Calculated properties

## Cl⁻ formation from gaseous NbF2Cl2 by electron-induced ion-pair dissociation, leaving NbF2Cl⁺
ωB97M-V//ωB97X-D3(BJ) results
remark: not checked against measurements
thermodynamic energy threshold E_thr at 0 K: 8.85 eV

## aluminum arsenide (F-43m, No. 216), substitutional Cd on the Al sublattice at an anti-phase boundary on (110), with an in-plane translation away from the ideal structure, q = -1
r²SCAN results
remark: not checked against measurements; the reference site may not be converged
E_seg at the site nearest the fault plane, negative for binding: 0.102 eV
ΔE_seg (most favorable site near the fault, negative = segregation favored): -0.106 eV

## H/Si(001)-(2×1) (fully covered apart from the reacting sites), gain peak (mostly the Ge-H stretch of GeH bonded to three Si) in the infrared difference spectrum (after less before, reacting groups only, field normal to the surface, 20 cm-1 line width) of the step Cl* + H* → HCl(g) (with one atom from each of two neighbouring top atoms that aren't dimerised (SiH-Cl and GeH-H); each site atom also has an outer H), computational cell 2.4 nm² in area
r²SCAN+rVV10 results
remark: the product may have lower forms
harmonic wavenumber: 2070 cm-1

## Σ65 (740)[001] symmetric tilt grain boundary in fcc Al
r²SCAN results
largest interstitial site radius, taken to the nearest atomic centre rather than the atom's surface: 2.36 angstrom

## rutile SnO2 (P42/mnm), B migration by the interstitial mechanism, path: the lowest for long-range travel along one line, charge +3
r²SCAN results
remark: not checked against measurements
energy barrier to migration with the cell volume changed hydrostatically by -1.5%: 1.000 eV
energy barrier to migration with the cell volume changed hydrostatically by +1.5%: 0.955 eV
diffusion barrier at -2% equibiaxial strain in the (001) plane: 1.092 eV
diffusion barrier at +2% equibiaxial strain in the (001) plane: 0.819 eV
lowest migration barrier over all orientations with uniaxial stress along [100] giving -1% strain: 0.956 eV
lowest migration barrier over all orientations with uniaxial stress along [100] giving +1% strain: 0.928 eV

## the reaction RuOF* → RuO* + F* on Ru(0001) precovered with 13.8 Zn per nm², 1.02 nm² cell
r²SCAN+rVV10//rev-vdW-DF2 results
remark: the same calculation in rev-vdW-DF2 missed its lab check on clean surfaces' barriers
activation energy from the adsorbed reactant: 0.19 eV
change in apparent activation energy relative to the clean surface, both measured from the gas phase: -1.70 eV

## CF2 on bare, buckled-dimer Si0.5Ge0.5(100) with p(2×2) periodicity, not dissociated, surface concentration 0.82E14 cm-2
r²SCAN+rVV10 results
remark: one random arrangement of the alloy
deformation energy of the surface: 0.51 eV
adsorbate preparation energy: 0.13 eV
interaction energy of the deformed adsorbate and surface: -2.84 eV
adsorption energy contribution from nonlocal vdW correlation: -0.15 eV
ΔZPE_ads: 0.08 eV
highest harmonic wavenumber of the adsorbate: 1104 cm-1

## the reaction Me-amd* + NH3* → HMe-amd* + NH2* on Ni(111), HMe-amd: N,N'-dimethylacetamidine, Me-amd: N,N'-dimethylacetamidinate
harmonic transition-state theory on r²SCAN+rVV10//rev-vdW-DF2 results
remark: the same calculation in rev-vdW-DF2 missed its lab check on barriers
common logarithm of the rate constant of the forward reaction in s⁻¹ per site, at 200 °C and unit coverages: 1.7
common logarithm of the rate constant of the forward reaction in s⁻¹ per site, at 300 °C and unit coverages: 3.3
common logarithm of the rate constant of the forward reaction in s⁻¹ per site, at 400 °C and unit coverages: 4.3
log10 of the site-normalized backward rate constant in s⁻¹ at unit coverages, 300 °C: 9.0

## aluminum–chlorine neutral-atom pair in isolation, lowest state found, referenced to the free atoms
scalar-relativistic LDA results
remark: not checked against measurements
interaction potential at an internuclear distance of 0.125 Å: 11121.8 eV
interaction potential at an internuclear distance of 0.15 Å: 8143.1 eV
interaction potential at an internuclear distance of 0.2 Å: 4725.0 eV
interaction potential at an internuclear distance of 0.25 Å: 2966.8 eV
interaction potential at an internuclear distance of 0.3 Å: 1996.7 eV
interaction potential at an internuclear distance of 0.35 Å: 1428.8 eV

## SiBr3Cl* decomposition to SiBr3* + Cl* on the Si termination of C49-TiSi2(021) in the a < c < b cell setting
RPBE//rev-vdW-DF2 results
remark: not checked against measurements
reaction energy for separately adsorbed reactants and products: -0.68 eV

## CH(ads) → C(ads) + H(ads) on CoSi(100) with Co/Si termination
harmonic transition-state theory on rev-vdW-DF2 results
remark: this method missed its lab check on barriers; the surface itself rearranges
log10 of the site-normalized backward rate constant in s⁻¹ at unit coverages, 300 °C: 7.0

## reaction Al(CH3CH(CH2)CH3)2(CH3)* → Al(CH3CH(CH2)CH3)2* + CH3* on Al-terminated γ-TiAl(110)
harmonic transition-state theory on RPBE//rev-vdW-DF2 results
remark: the reactant is unbound in this method, so this means little
log10 of the forward rate constant in s⁻¹ at 200 °C: 12.6
log10 of the forward rate constant in s⁻¹ at 300 °C: 12.6
log10 of the forward rate constant in s⁻¹ at 400 °C: 12.7

## amorphous oxide of In and Zn in the atomic ratio 1:1, O atom (bonded to 4 In at 2.08 to 2.49 Å), quenched structure 1, no defects
r²SCAN results
remark: such values missed their lab check; a learned potential made the glass
nuclear quadrupole coupling constant C_Q of ¹⁷O: 2.67 MHz
electric-field-gradient (EFG) asymmetry η: 0.35

## the gas-phase dissociative ionization e⁻ + SnMe2(OMe)2 → SnMe(OMe)2⁺ + CH3 + 2 e⁻
r²SCAN-D4//ωB97X-D3(BJ) results
remark: not checked against measurements
thermodynamic energy threshold E_thr at 0 K: 9.64 eV

## GaN (P63mc), Mg on Ga's site at the threading screw (c-type) dislocation, Burgers vector [0001], line along [0001], lowest core structure found, one defect per 10.4 Å of line
r²SCAN results
shortest bond length of Mg at the dislocation core in the 0 charge state: 2.04 angstrom
net atomic charge of Mg at the dislocation core from Löwdin population analysis, charge state 0: 1.64 e
separation between the most favourable binding site and the centre of the dislocation core in charge state 0: 2.7 angstrom
percentage excess in Voronoi volume, in the pristine core, at its preferred site in charge state 0: 2.4 %

## IGZO (P2/m, No. 10), complex of a lithium substitutional on zinc and a nitrogen substitutional on oxygen, Ga and Zn ordered in rows, charge +3, spin 1/2, on the O site with 2 Ga and 2 Zn at a mean 1.99 Å, about C1 symmetry, nucleus: O with 1 N at 1.32 Å and 2 In at 2.22 to 2.46 Å, 1.32 Å from the atom with the most spin
PBEsol on HSE06 geometries results
¹⁷O A_iso: -9.76 MHz
¹⁷O dipolar hyperfine coupling T (A∥ = a_iso + 2T): -34.1 MHz
quadrupolar coupling constant χ of oxygen-17: -10.2 MHz
Voronoi spin population of the atom: 0.201 electrons

## wurtzite GaN with Ca on 25% of the cation sites and Ta on 12.5% of the cation sites, stress-free, one quasi-random Ga30Ca12Ta6N48 cell, single domain
LDA results
remark: not checked against measurements; functionals disagree widely
piezoelectric stress coefficient e33: 0.57 C/m2

## orthorhombic tantalum(V) nitride, cobalt interstitial defect
r²SCAN results
remark: a lower state may be missing
number of unpaired electrons in the +4 charge state: 1
number of unpaired electrons in the +3 charge state: 0.0
number of unpaired electrons in the +1 charge state: 2
number of unpaired electrons in the 0 charge state: 1
on-site magnetic moment of Co in the +4 charge state, integrated over the PAW sphere: 0.40 μ_B
on-site magnetic moment of Co in the +1 charge state, integrated over the PAW sphere: 1.81 μ_B

## Si–Si bond cleavage in the silicon cluster model Si(SiH3)F2-SiH3 by aqueous HO2⁻ with the O–O bond left intact, 3 additional explicit water molecules, 1 M etchant, associative mechanism
ωB97M-V/C-PCM//B3LYP-D4 results
remark: this method missed its lab check; the change with temperature is unreliable; rough, as its top isn't a saddle
log₁₀(k_TST/s⁻¹) per bond (80 °C, [etchant] = 1 M): 1.2

## bare InAs(110), reaction MoO2Cl2 → MoO2Cl* + Cl* (dissociative adsorption), 1.57 nm² cell
RPBE//r²SCAN+rVV10 results
remark: r2SCAN+rVV10 missed its lab check on barriers
activation barrier relative to the adsorbed state: 0.18 eV
ΔE_TS with reactants at infinite separation as reference: 0.09 eV
activation energy for the back reaction: 0.56 eV

## wurtzite ZnO with Y on 8.33% of the cation sites and compensating vacancies on 4.17% of the cation sites, stress-free, one quasi-random Zn42Y4O48 cell, single domain
GGA-PBEsol results
remark: not checked against measurements; functionals disagree widely
piezoelectric stress coefficient e33: 1.03 C/m2

## ferroelectric orthorhombic hafnia, complex of a nitrogen substitutional on oxygen and a strontium substitutional on hafnium, C1-symmetric defect at the 3-fold O site, q = 0
RPBE at r²SCAN's lattice results
length of the defect's N-O bond: 1.406 angstrom

## α-In2Se3-like Ga2Se3 homobilayer in AcBbA BcCaB registry (bottom layer tetrahedral side up, top layer tetrahedral side down), stacking sequence read from the bottom up, capital letters denote anions
r²SCAN+rVV10 results
remark: not checked against measurements
interlayer spacing d (between the facing atomic planes): 3.297 angstrom
dipole potential step (upper vacuum relative to lower vacuum): -16.0 mV
rigid-layer shear (C) mode frequency: 12.0 cm-1
out-of-plane rigid-layer mode frequency: 22.2 cm-1
atom-averaged electrostatic potential of the upper layer minus that of the lower layer: -17.3 mV
electron transfer from the bottom layer to the top layer: 0.62 ×10¹² cm⁻²

## model SiOCH: methylated a-SiO2, 2.8 Si-CH3 nm⁻², 1.4 OH nm⁻², reaction O-H* + Ru(acac)2(CO)2 → O-Ru(acac)(CO)2* + Hacac (Ru(acac)2(CO)2 = bis(acetylacetonato)dicarbonylruthenium), 1.45 nm² of surface per supercell
rev-vdW-DF2//r²SCAN+rVV10 results
remark: not checked against measurements; one patch of a glass that a learned potential made; the slab may have a lower form
ΔE_rxn (separated reactants → adsorbed products): -0.57 eV
reaction energy between isolated reactants and isolated products: 1.07 eV
overall reaction energy, separated reactants to separated products (annealed surface): 0.80 eV
energy cost of desorbing the volatile by-product: 1.64 eV

## amorphous oxide of In and Zn in the atomic ratio 5:1, O atom (bonded to 4 In; to 3 In without the defect; 2.65 Å from the defect) at interstitial H (charge -1; as H on metal; nearest metals In at 1.8 Å, In at 2.6 Å, In at 2.7 Å, In at 3.0 Å and In at 3.1 Å)
r²SCAN results
remark: such values missed their lab check; a learned potential made the glass; usually not the lowest form at this charge
nuclear quadrupole coupling constant C_Q of ¹⁷O: -2.86 MHz
electric-field-gradient (EFG) asymmetry η: 0.71

## the reaction Mo(CH3)Cl* → Mo(CH3)* + Cl* on Mo(110)
harmonic transition-state theory on r²SCAN+rVV10//rev-vdW-DF2 results
remark: the same calculation in rev-vdW-DF2 missed its lab check on barriers; an earlier saddle may be higher
log10 of the forward rate constant in s⁻¹ at 200 °C: 8.6
log10 of the forward rate constant in s⁻¹ at 300 °C: 9.3
log10 of the forward rate constant in s⁻¹ at 400 °C: 9.8
log10 of the site-normalized backward rate constant in s⁻¹ at unit coverages, 300 °C: 11.4

## aqueous species Ti(C2O4)(OH)(H2O)3⁺, octahedral, singlet, ligand bound by 2 carboxyl O; ligand, in any protonation state: oxalate
ωB97M-V/SMD//B3LYP-D4 with 12 explicit outer waters results
Σq_IAO(outer H2O): 0.67 e

## single Ag atom adsorbed on a suspended 2H-WSe2 monolayer
dielectric-dependent range-separated hybrid r²SCAN results
remark: such values missed their lab check
(+/0) donor level above the valence band: 1.02 eV
(+/0) donor level below the conduction band: 1.56 eV
vacuum-aligned ε(+1/0): -4.75 eV
(0/-) acceptor level above the valence band: 2.39 eV
(0/-) acceptor level below the conduction band: 0.19 eV
vacuum-aligned ε(0/-1): -3.38 eV

## rhombohedral BTO, arsenic substitutional on oxygen
DD-RSH-CAM results
remark: a further charge may be stable; this method missed its lab check
highest stable charge q: 5 e
minimum stable charge state: -1 e

## CH2⁻ + CF3 fragmentation channel in DEA to gaseous CF3CH2, parent molecule: 2,2,2-trifluoroethyl radical
CCSD(T)//ωB97X-D3(BJ) results
remark: not checked against measurements
thermodynamic energy threshold E_thr at 0 K: 3.94 eV

## gas-phase reaction Rh(acac)3 → Rh(acac)2 + acac, acac: acetylacetonate
rev-vdW-DF2//PBE0-D3(BJ) results
remark: not checked against measurements
ΔH_rxn at 298 K: 305.3 kJ/mol

## θ-TaN(0001) with a full layer of NH in the next N sites and adsorbed SiCl4, not dissociated, surface concentration 1.12E14 cm-2
r²SCAN+rVV10 results
remark: an idealized termination
net Bader charge of the adsorbate: -0.01 e
work function change upon adsorption: 0.01 eV